First-principles data

Formula & Symmetry & System & Functional & Remark & Result \\
\hline
IrPd2NiGe2 & P21/m & - & DFT-PBE & - & minimum interatomic distance 2.361 Å \\
orthorhombic ordered Ta₀.₅Nb₀.₅WO₄ & Cmm2, #35 & - & SevenNet-l3i5 (machine-learned potential) & doubtful: it relaxed to a cell whose proportions differ from the given one's by over 8% & bulk modulus 199 GPa \\
CrB₂ & - & thin (112̄0)-oriented layer, ≈7 Å thick, Cr → W substitution at the outermost Cr sites & DFT-r2SCAN & doubtful & workfunction 5.11 eV \\
insoluble anhydrite (CaSO₄) & - & (100)-oriented surface, slab thickness = 10.5 Å & MS2 & doubtful: it includes the strain energy of another functional's geometry & surface energy per unit area 0.31 J m-2 \\
Ba2SrHf3O9 & Cmmm & N substituting for O (site 4 of 4), 1 in 18 & DFT-PBE & - & net spin magnetic moment per cell 1 μB; highest spin magnetic moment among all atomic sites 0.593 μB \\
beta-Ag₂Te & - & (001)-oriented surface, slab thickness = 3.9 Å & PET-OMat-S (machine-learned potential) & - & surface energy per unit area 0.18 J m-2 \\
ordered Zr₀.₅Ti₁.₅Te₂P & - & nanosheet & DFT (LDA) & - & workfunction 5.25 eV \\
NaBi & P4/mmm & (110) surface, 19.2 Å film & DFT-PBEsol & - & workfunction 3.21 eV \\
ilmenite MgSnO₃ & - & (0001)-oriented surface, slab thickness = 18.6 Å & DFT (LDA) & - & CBM depth below vacuum 3.29 eV \\
rhombohedral Ga₆P₅As & R3, #146 & Pb at the Ga position (site 3 of 4), substitution level 1/12 & DFT-PBEsol & doubtful: it includes the strain energy of another functional's geometry & substitution energy E_sub 1.97 eV \\
SnGe & R-3m & (11-20) surface, 8.8 Å film, hydrogen-capped & DFT-r2SCAN & - & CBM depth below vacuum 4.19 eV \\
orthorhombic Na₂Cd₃Se₂S₂ & Cmm2, #35 & - & DFT (LDA) & doubtful: it includes the strain energy of another functional's geometry & heat of formation -0.75 eV per atom \\